compound	system	theory	remark	result
the aqueous oxidation of the Si-Si bond of SiH2-Si on an edge of a ten-atom cage cut from silicon and capped with H, as on a (100) face (a cluster model of silicon) by H2O2 with NH3	3 further explicit waters, etchant at 1 mol/L, its parts already together, multistep oxidation	PBE0-D3(BJ)/SMD//B3LYP-D4	this method missed its lab check; the change with temperature is unreliable	log10 of the Eyring rate per bond in s⁻¹ (80 °C, 1 mol/L of preassociated etchant) 0.0
bare β-Si3N4(10-10)	N atom (in C2H6N; bonded to 2 C, and to Si of the surface) of reacted Hf(NMe2)4 (split into C6H17HfN3 (on N and Si), H (on N) and C2H6N (on Si)), coverage 0.76 per nm²	r²SCAN ΔSCF on r²SCAN+rVV10 geometries	not checked against measurements; other products may be lower	core-level N 1s binding-energy shift (relative to N bonded to 2 C and Hf in gaseous Hf(NMe2)4) 1.70 eV; initial-state part of the N 1s shift (relative to N bonded to 2 C and Hf in gaseous Hf(NMe2)4) 2.44 eV; final-state (screening) part of the N 1s shift (relative to N bonded to 2 C and Hf in gaseous Hf(NMe2)4) -0.74 eV
aqueous cleavage of the Si-O bond of Si(OH)3-OPO(OH)2 (a cluster model of phosphosilicate glass) by two HF	associative route in 1 M pre-associated etchant with 3 extra explicit solvent waters	r²SCAN-D4/SMD//B3LYP-D4	this method missed its lab check	Gibbs energy of the reactant complex relative to the separated reactants (25 °C) -12.6 kJ/mol; Gibbs energy of the first transition state relative to the separated reactants (Si-F forms and H transfer, 25 °C) 15.8 kJ/mol; Gibbs energy of the intermediate relative to the separated reactants (adduct, 25 °C) -25.6 kJ/mol; Gibbs energy of the second transition state relative to the separated reactants (Si-O breaks, 25 °C) -5.5 kJ/mol; Gibbs energy of the product complex relative to the separated reactants (25 °C) -46.1 kJ/mol
bixbyite indium oxide	native oxygen interstitial neighboring a hafnium atom occupying an indium lattice site, charge 0, spin 1/2, on the In site with 6 O at a mean 2.19 Å, about C1 symmetry, nucleus: In with 6 O at 2.13 to 2.27 Å, 3.11 Å from the atom with the most spin	DD-PBE0 on HSE06 geometries	this charge is never the stable one	quadrupole coupling eQVzz/h of ¹¹⁵In 170 MHz; net spin on the atom (in its Voronoi cell) -0.003 electrons